Simulation summary

Within HISS, Sr$_2$ScLaIr (P4/mmm) is found to have a computed electronic band gap of 0.0 eV.
LiSeO$_3$F (C2/m) was studied in HSE06+D3(BJ), where its computed electronic band gap equals 6.1 eV.
Within MS-B86bl, PtIrNi$_2$Al$_4$ (Pmm2) is found to have a computed electronic band gap of 0.0 eV.
Zn$_2$SnGeSb$_4$ (I$\bar{4}$) was studied in HLE16, where its computed electronic band gap equals 0.0 eV.